{"formula": "tungsten", "sg": "No. 229", "case": "uniaxial strain ε = -0.5% along [110]", "xc": "DFT-r2SCAN", "average DOS within approximately ±0.2 eV of the Fermi level [states/eV per atom]": 0.391, "Fermi-surface average of vF [10⁵ m/s]": 8.445, "energy relative to the unstrained structure [meV atom⁻¹]": 0.606, "uniaxial tensile stress (negative in compression) [GPa]": -2.320}
{"formula": "La2Ag3Al4Ge", "sg": "No. 115", "xc": "DFT-PBEsol", "formation enthalpy [eV per atom]": -0.44}